Simulation summary

At the r2SCAN+rVV10 shifted to the HSE06 gap level, K3InSe3 (space group C2/m) shows a principal refractive index at 589 nm (37° from a) of 2.05, a refractive index at 589 nm for light polarized along b of 2.15 and a refractive index at 47° from [001] at a wavelength of 589 nm of 2.16. According to r2SCAN shifted to the HSE06 gap, Ca2 In1 O6 Os1 (space group P2_1/c, monoclinic) has a refractive index at 61° from [001] at a wavelength of 589 nm of 2.25, a refractive index at 31° from [001] at a wavelength of 589 nm of 2.26 and a principal refractive index at 589 nm (18° from b) of 2.34. At the r2SCAN+rVV10 shifted to the HSE06 gap level, Ge6 Se8 Sn1 (space group R-3, rhombohedral) shows an ordinary-ray index of refraction at a wavelength of 589 nm of 4.93 and an index of refraction along c at a wavelength of 589 nm of 3.46. At the r2SCAN+rVV10 shifted to the HSE06 gap level, Cd1 Cl1 Te1 Tl1 (space group P3m1, trigonal) shows an ordinary-ray index of refraction at a wavelength of 589 nm of 2.82 and an index of refraction along c at a wavelength of 589 nm of 2.45. According to r2SCAN+rVV10 shifted to the HSE06 gap, Cl8 Mg1 Pb2 Sr1 (space group P2/m, monoclinic) has a refractive index at 23° from [001] at a wavelength of 589 nm of 1.90, a principal refractive index at 589 nm (24° from a) of 1.91 and a refractive index at 589 nm for light polarized along b of 1.93. According to r2SCAN+rVV10 shifted to the HSE06 gap, As3 Ba8 Cl4 P1 (space group R-3m, rhombohedral) has an ordinary-ray index of refraction at a wavelength of 589 nm of 2.69 and an index of refraction along c at a wavelength of 589 nm of 2.72. At the r2SCAN+rVV10 shifted to the HSE06 gap level, H1 I5 Li4 (space group Cm, monoclinic) shows a refractive index at 589 nm for light polarized along b of 1.83, a principal refractive index at 589 nm (42° from a) of 1.84 and a refractive index at 46° from [001] at a wavelength of 589 nm of 1.92. At the r2SCAN shifted to the HSE06 gap level, MgPdTeO6 (space group P-31c) shows an ordinary-ray index of refraction at a wavelength of 589 nm of 2.40 and an index of refraction along c at a wavelength of 589 nm of 2.11.